Density, by material and method

CsNdHgSe3 (Cmcm): calculated: r2SCAN meta-GGA 5.94 g/cm³; HSE06 hybrid DFT 5.88 g/cm³; r²SCAN+rVV10 6.13 g/cm³ | measured: 6.219 g/cm³ (orthorhombic, 153 K, calculated from X-ray cell)
Fe3Si2O8 (P21/c): calculated: r2SCAN meta-GGA 4.14 g/cm³; r²SCAN+U 4.08 g/cm³; HSE06 hybrid DFT 4.09 g/cm³ | measured: 4.09 g/cm³ (laihunite); 4.11 g/cm³ (laihunite, calculated from X-ray cell)
monoclinic TiO: calculated: r²SCAN+U 4.77 g/cm³; DFT (PBE) 4.885 g/cm³ | measured: 4.93 g/cm³ (α, monoclinic, theoretical density)
Te2O5 (P21): calculated: r2SCAN meta-GGA 5.58 g/cm³; r²SCANh 5.63 g/cm³; DFT (PBE) 5.25 g/cm³ | measured: 5.69 g/cm³
Ba(NO3)Cl (Pnma): calculated: r2SCAN meta-GGA 3.94 g/cm³; r²SCAN+rVV10 4.07 g/cm³ | measured: 4.64 g/cm³ (X-ray density, X-ray diffraction)
Ru3Be17 (Im-3): calculated: r2SCAN meta-GGA 4.21 g/cm³ | measured: 4.158 g/cm³ (X-ray density)
TlI (Cmcm): calculated: rev-vdW-DF2 7.059 g/cm³; DFT (PBE) 6.48 g/cm³; r2SCAN meta-GGA 6.84 g/cm³ | measured: 7.09 g/cm³ (specific gravity); 7.1 g/cm³ (yellow rhombic); 7.07 g/cm³ (α, rhombic, 293 K)
Tutton salt K2Co(SO4)2·6H2O: calculated: r²SCAN+U 2.23 g/cm³ | measured: 2.22 g/cm³; 2.218 g/cm³
yavapaiite-type BaSn(PO4)2: calculated: DFT (PBEsol) 4.341 g/cm³; DFT (PBE) 4.18 g/cm³; DFT-LDA 4.55 g/cm³ | measured: 4.369 g/cm³ (single crystal, 298 K, X-ray density, single-crystal X-ray diffraction)
triclinic ZnMoO4: calculated: HSE06 hybrid DFT 4.26 g/cm³; r²SCAN+U 4.34 g/cm³; r2SCAN meta-GGA 4.34 g/cm³ | measured: 4.34 g/cm³
Cu2CoGeS4 (I-42m): calculated: r2SCAN meta-GGA 4.43 g/cm³; HSEsol 4.46 g/cm³; DFT (PBE) 4.36 g/cm³ | measured: 4.348 g/cm³ (tetragonal, X-ray density); 4.3747 g/cm³ (tetragonal, from X-ray lattice parameters); 4.36 g/cm³ (tetragonal, from X-ray lattice parameters); 4.37 g/cm³ (tetragonal, X-ray density)
Tl2HgSnSe4 (I-42m): calculated: r2SCAN meta-GGA 7.47 g/cm³; HSEsol 7.89 g/cm³; DFT (PBE) 7.22 g/cm³ | measured: 7.7871 g/cm³ (tetragonal, X-ray density)
aplowite CoSO4·4H2O: calculated: r²SCAN+U+rVV10 2.48 g/cm³ | measured: 2.33 g/cm³ (aplowite)
V2C (P-3m1): calculated: r2SCAN meta-GGA 5.86 g/cm³; DFT (PBEsol) 5.96 g/cm³; DFT (PBE) 5.747 g/cm³ | measured: 5.75 g/cm³ (Mo2C type, x-ray)
α-PdCl2 (Pnnm): calculated: r²SCAN+rVV10 4.37 g/cm³; r2SCAN meta-GGA 4.01 g/cm³; HSE06+D3 4.33 g/cm³ | measured: 4 g/cm³ (rhombic)
α-Sm2S3: calculated: DFT (PBE) 5.73 g/cm³; r2SCAN meta-GGA 5.75 g/cm³ | measured: 5.87 g/cm³ (type A); 5.8 g/cm³ (α, x-ray); 5.69 g/cm³ (α, pycnometry); 5.84 g/cm³ (orthorhombic)